Computed values

With transition-state theory on r2SCAN+rVV10, we obtain for the reaction [C2H3O2]* + HfCpCl3 → Cl* + [C2H3O2]Hf(C5H5)Cl2* (HfCpCl3 = trichloro(cyclopentadienyl)hafnium) at a full inhibitor layer of acetic acid (bound by AcOH → C2H3O2* + ½ H2; 7.4 per nm²), less one molecule per cell, on bare tungsten(110) (1.48 nm² cell, gas at 10 Pa) (remark: not checked against measurements; a product has no bond to the surface, and might desorb; an unconfirmed saddle; with estimated vibrations) a log10 of the reverse rate constant in s⁻¹ (250 °C) of -1.5.
With transition-state theory on rev-vdW-DF2//r2SCAN+rVV10, we obtain for the reaction SiH3(NiPr2) → SiH2(NiPr2)* + H* (SiH3(NiPr2) = (diisopropylamino)silane) at a full inhibitor layer of (dimethylamino)trimethylsilane (bound by SiMe3(NMe2) → SiC5H14N* + ½ H2; 1.9 per nm²) on bare Ru(0001) (1.57 nm² cell, gas at 10 Pa) (remark: not checked against measurements; other bonds change too; the inhibitors move aside, over an unknown barrier; with estimated vibrations) a log10 of the reverse rate constant in s⁻¹ (250 °C) of 11.0 and a log10 of the reaction probability per collision (250 °C) of 0.0.
Calculations on the reaction RuCp2 → C10H9Ru* + H* (by C-H scission, with the H going to the surface's N; RuCp2 = bis(cyclopentadienyl)ruthenium) at a full inhibitor layer of ethanol (bound by EtOH → C2H5O* + ½ H2; 6.7 per nm²), less one molecule per cell, on TiN (100), bare (1.78 nm² cell, gas at 10 Pa) with transition-state theory on r2SCAN+rVV10 (remark: not checked against measurements; a lower path may exist; with estimated vibrations) yield a log10 of the reverse rate constant in s⁻¹ (250 °C) of 11.3.